DFT results

| Compound | Symmetry | System | Functional | Remark | Result |
|---|---|---|---|---|---|
| ZrNbRu | #107 | cell parameters taken from TaNbRu | LDA | - | density of electronic states g(E) within roughly 0.2 eV on either side of the Fermi level 0.486 states/eV per atom; average Fermi velocity 5.685 10⁵ m/s |
| MnAu2Ga | #225 | - | WC | - | density of electronic states g(E) within roughly 0.2 eV on either side of the Fermi level 0.427 states/eV per atom; average Fermi velocity 7.764 10⁵ m/s; spin polarization around the Fermi energy -20.21 %; max. atomic spin moment m_s 3.880 Bohr magnetons |
| HfNb3CN3 | #156 | cell parameters taken from HfZr3CN3 | PBEsol | - | density of electronic states g(E) within roughly 0.2 eV on either side of the Fermi level 0.377 states/eV per atom |
| LaZr2N3 | I4/mmm | - | r2SCAN+SOC | - | density of electronic states g(E) within roughly 0.2 eV on either side of the Fermi level 0.273 states/eV per atom |
| MgNb2Ni3 | #123 | under biaxial strain of +1.6% in the (001) plane | LDA | - | density of electronic states g(E) within roughly 0.2 eV on either side of the Fermi level 0.793 states/eV per atom |
| Ir7Cd | #225 | cell parameters taken from Ir7In | SOGGA | doubtful | density of electronic states g(E) within roughly 0.2 eV on either side of the Fermi level 0.806 states/eV per atom |
| NbCu2 | #191 | - | MS-PBEl | - | density of electronic states g(E) within roughly 0.2 eV on either side of the Fermi level 0.312 states/eV per atom; average Fermi velocity 5.241 10⁵ m/s |
| Ga2Al2AsBi3 | P3m1 | on the lattice of Ga2Al2AsSb3 | rev-vdW-DF2 | - | density of electronic states g(E) within roughly 0.2 eV on either side of the Fermi level 0.073 states/eV per atom |
| TaNb3AsSb3 | #25 | - | HISS+SOC | - | density of electronic states g(E) within roughly 0.2 eV on either side of the Fermi level 0.161 states/eV per atom |
| ScHfRuPt | #216 | - | HSE06 | - | density of electronic states g(E) within roughly 0.2 eV on either side of the Fermi level 0.575 states/eV per atom; average Fermi velocity 5.398 10⁵ m/s |
| MgTaAu2 | #139 | - | rev-vdW-DF2 | - | density of electronic states g(E) within roughly 0.2 eV on either side of the Fermi level 0.561 states/eV per atom; average Fermi velocity 4.826 10⁵ m/s |
| LaCo2Si2 | #139 | cell parameters taken from LaOs2Si2 | PBEsol+SOC | - | density of electronic states g(E) within roughly 0.2 eV on either side of the Fermi level 0.761 states/eV per atom; max. atomic spin moment m_s 0.651 Bohr magnetons; largest magnitude of the atomic orbital moment μ_L 0.033 Bohr magnetons |
| Zr2AgZn | #123 | - | AM05 | - | density of electronic states g(E) within roughly 0.2 eV on either side of the Fermi level 0.958 states/eV per atom; average Fermi velocity 3.580 10⁵ m/s |
| LaRh2B2N | #139 | - | PBEsol | - | density of electronic states g(E) within roughly 0.2 eV on either side of the Fermi level 0.169 states/eV per atom; G_VRH 88.45 GPa; Hill-averaged Young's modulus 233.6 GPa; elastic modulus C11 310.3 GPa; elastic modulus C12 171.4 GPa; elastic modulus C13 160.4 GPa |
| MnNiPdSe6 | #149 | - | rVV10 | not the ground state | density of electronic states g(E) within roughly 0.2 eV on either side of the Fermi level 0.416 states/eV per atom; spin polarization around the Fermi energy 0.05 %; max. atomic spin moment m_s 2.829 Bohr magnetons |
| TaMn4Ru | F-43m | +2% biaxial strain in the (111) plane | PBEsol | - | density of electronic states g(E) within roughly 0.2 eV on either side of the Fermi level 1.004 states/eV per atom; elastic strain energy 15.43 meV/atom; mean in-plane stress (negative in compression) 9.981 GPa |